Computed values

[PBEsol] monoclinic Al4GaSb5 (Cm, No. 8), point defect Sb_Al^0 (site 2 of 2), 50 atoms per supercell, pure elements as reference: defect formation enthalpy ΔHf = 1.61 eV
[RPBE] Al6PN2As3 (P31m), neutral Al-on-As antisite, 36-atom cell, from the pure elements (remark: doubtful: it includes the strain energy of another functional's geometry): defect formation enthalpy ΔHf = 2.48 eV
[PBEsol] MgGeN2 (P3m1), neutral N vacancy (next to 1 Ge), 36-atom cell, from the pure elements: defect formation enthalpy ΔHf = 1.66 eV
[PBEsol] rhombohedral SrCaF4 (R-3m, No. 166), point defect V_Ca^0, 24 atoms per supercell, pure elements as reference: defect formation enthalpy ΔHf = 13.87 eV
[PBEsol] monoclinic ZnMgSi2N4 (P21, No. 4), point defect V_N^0 (site 4 of 4), 32 atoms per supercell, pure elements as reference (remark: doubtful): defect formation enthalpy ΔHf = 5.48 eV
[PBE] wurtzite magnesium oxide, point defect V_O^0, in the magnesium-rich limit, using a cell of 36 atoms: defect formation enthalpy ΔHf = 0.84 eV
[MACE-MPA-0 (machine-learned potential)] tetragonal Zr4HfO10 (I4/m, No. 87), point defect V_O^0 (next to 4 Zr), 45 atoms per supercell, pure elements as reference: defect formation enthalpy ΔHf = 3.21 eV
[PBE] orthorhombic Al5NbTi2 (Pmm2, No. 25), point defect V_Al^0 (site 5 of 5), -3% biaxial strain in the (100) plane ({100} in the parent tetragonal cell), 32-atom supercell, referenced to the pure elements: defect formation enthalpy ΔHf = 2.18 eV
[SevenNet-l3i5+D3(BJ) (machine-learned potential)] trigonal CeOS (P3m1, No. 156), point defect V_S^0 (site 3 of 3), 36 atoms per supercell, pure elements as reference: defect formation enthalpy ΔHf = 2.35 eV
[PBE] TiNbN2 (P-6m2), neutral Ti vacancy, 36-atom cell, from the pure elements: defect formation enthalpy ΔHf = 2.75 eV
[PBEsol] orthorhombic GaIn2AlAs2Sb2 (Pmm2, No. 25), point defect V_In^0, 32 atoms per supercell, pure elements as reference: defect formation enthalpy ΔHf = 2.14 eV
[PBE] rhombohedral Al3InO6 (R3, No. 146), point defect V_O^0 (4-fold site), 40 atoms per supercell, pure elements as reference: defect formation enthalpy ΔHf = 4.51 eV
[rev-vdW-DF2] hexagonal MoSeTe (P-6m2, No. 187), point defect Se_Mo^0 (next to 6 Se), 24 atoms per supercell, pure elements as reference (remark: doubtful: it includes the strain energy of another functional's geometry): defect formation enthalpy ΔHf = 4.46 eV
[PBE+D3(BJ)] trigonal Mo2SSe2Te (P3m1, No. 156), point defect F_i^0, 24 atoms per supercell, pure elements as reference: defect formation enthalpy ΔHf = 0.07 eV
[r²SCAN] trigonal Sn2GeSi9 (P31m, No. 157), point defect Ge_i^0, 36 atoms per supercell, pure elements as reference (remark: doubtful): defect formation enthalpy ΔHf = 3.13 eV
[PBE+D3(BJ)] W2Mo2SSe7 (Cm), neutral Mo vacancy (site 1 of 2), 24-atom cell, from the pure elements: defect formation enthalpy ΔHf = 5.07 eV